DFT results

At the r2SCAN+U+rVV10 level, HgVSbCl₆ (P312) shows a Sb 5p electron count per atom (filled states) of 1.9, a Cl 3p electron count per atom (filled states) of 5.4 and an occupied Cl 3p band center relative to the valence band maximum of -3.28 eV.
At the r2SCAN+rVV10 level, LaCm₃O₄Br₄ (Amm2) shows a Cm 5f electron count per atom (filled states) of 7.1, an occupied Cm 5f band center relative to the VBM of -0.98 eV, an O 2p electron count per atom (filled states) of 4.7, an occupied O 2p band center relative to the valence band maximum of -2.34 eV, a Br 4p electron count per atom (filled states) of 5.4 and an occupied Br 4p band center relative to the valence band maximum of -2.02 eV.
According to r2SCAN+rVV10, Ba₄Au₂Bi₅ (P2/m) has a Ba 5p electron count per atom (filled states) of 6.0, an occupied Ba 5p band centre relative to EF of -14.01 eV, an Au 5d electron count per atom (filled states) of 9.8, an occupied Au 5d band centre relative to EF of -4.49 eV, a Bi 6s electron count per atom (filled states) of 1.9 and an occupied Bi 6s band centre relative to EF of -10.69 eV.
At the r²SCAN level, Sr₆Ag₃Fe₅O₁₀Se₄ (C222) shows a Se 4p electron count per atom (filled states) of 5.1 and an occupied Se 4p band centre relative to EF of -3.85 eV.
According to r²SCAN, Y₂AuSn₃ (Fmmm) has an Y 4d electron count per atom (filled states) of 2.1, an occupied Y 4d band centre relative to EF of -2.23 eV, an Au 5d electron count per atom (filled states) of 9.6, an occupied Au 5d band centre relative to EF of -5.33 eV, a Sn 5s electron count per atom (filled states) of 1.3 and an occupied Sn 5s band centre relative to EF of -8.19 eV.
At the r²SCAN level, Sr₂RhGa₆ (P3̄m1) shows a Rh 4d electron count per atom (filled states) of 8.4, an occupied Rh 4d band centre relative to EF of -2.50 eV, a Ga 4s electron count per atom (filled states) of 1.2, an occupied Ga 4s band centre relative to EF of -6.11 eV, a Ga 4p electron count per atom (filled states) of 2.2 and an occupied Ga 4p band centre relative to EF of -3.00 eV.
At the r2SCAN+rVV10 level, Tl₄GeS₄ (Cc) shows a Tl 6s electron count per atom (filled states) of 1.8, an occupied Tl 6s band center relative to the valence band maximum of -4.21 eV, a Tl 6p electron count per atom (filled states) of 1.0, a Ge 4s electron count per atom (filled states) of 1.2, an occupied Ge 4s band center relative to the valence band maximum of -9.92 eV and a Ge 4p electron count per atom (filled states) of 2.2.
According to r²SCAN, K₂Ti(IO₃)₆ (R3̄) has a K 3p electron count per atom (filled states) of 6.0, an occupied K 3p band center relative to the valence band maximum of -10.90 eV, a Ti 3d electron count per atom (filled states) of 1.9, an occupied Ti 3d band center relative to the valence band maximum of -3.51 eV, an I 5p electron count per atom (filled states) of 2.2 and an occupied I 5p band center relative to the valence band maximum of -5.05 eV.
At the r²SCAN level, Ba₃ScIrO₆ (R3̄c) shows a Ba 5p electron count per atom (filled states) of 5.8, an occupied Ba 5p band center relative to the valence band maximum of -12.23 eV, a Sc 3d electron count per atom (filled states) of 1.2, an occupied Sc 3d band center relative to the valence band maximum of -3.58 eV, an Ir 5d electron count per atom (filled states) of 7.1 and an occupied Ir 5d band center relative to the valence band maximum of -2.43 eV.
At the r²SCAN level, La₂CoZnIn (P4/mmm) shows a Zn 3d electron count per atom (filled states) of 10, an occupied Zn 3d band centre relative to EF of -6.82 eV, an In 5s electron count per atom (filled states) of 1.3, an occupied In 5s band centre relative to EF of -5.10 eV, an In 5p electron count per atom (filled states) of 2.2 and an occupied In 5p band centre relative to EF of -1.11 eV.
According to r²SCAN, EuPd₂In₇ (I4/mmm) has an In 5s electron count per atom (filled states) of 1.1, an occupied In 5s band centre relative to EF of -5.49 eV, an In 5p electron count per atom (filled states) of 1.9 and an occupied In 5p band centre relative to EF of -2.98 eV.
At the r2SCAN+rVV10 level, C₁₄H₁₄N₄O₄Zn (Cc) shows a N 2p electron count per atom (filled states) of 3.7, an occupied N 2p band center relative to the valence band maximum of -5.23 eV, a H 1s electron count per atom (filled states) of 0.7 and an occupied H 1s band center relative to the valence band maximum of -6.12 eV.
At the r2SCAN+rVV10 level, Ca₃P₂ (calcium phosphide) (Ia3̄) shows a P 3p electron count per atom (filled states) of 5.0 and an occupied P 3p band center relative to the valence band maximum of -0.54 eV.
At the r2SCAN+U+rVV10 level, CuN₄O₁₀ (P2₁/m) shows a Cu 3d electron count per atom (filled states) of 9.2, an occupied Cu 3d band center relative to the valence band maximum of -3.27 eV, a N 2p electron count per atom (filled states) of 1.9, an occupied N 2p band center relative to the valence band maximum of -8.00 eV, an O 2p electron count per atom (filled states) of 4.3 and an occupied O 2p band center relative to the valence band maximum of -3.72 eV.
At the r2SCAN+U+rVV10 level, Cu₂BCl₆ (Ibam) shows a Cu 3d electron count per atom (filled states) of 9.6, an occupied Cu 3d band centre relative to EF of -2.54 eV, a B 2p electron count per atom (filled states) of 2.1, a Cl 3p electron count per atom (filled states) of 5.3 and an occupied Cl 3p band centre relative to EF of -3.05 eV.
According to r2SCAN+rVV10, CsLi₂Br₂Cl (Cmcm) has a Cs 5p electron count per atom (filled states) of 6.0, an occupied Cs 5p band center relative to the valence band maximum of -6.28 eV, a Br 4p electron count per atom (filled states) of 5.8, an occupied Br 4p band center relative to the valence band maximum of -0.65 eV, a Cl 3p electron count per atom (filled states) of 5.8 and an occupied Cl 3p band center relative to the valence band maximum of -1.99 eV.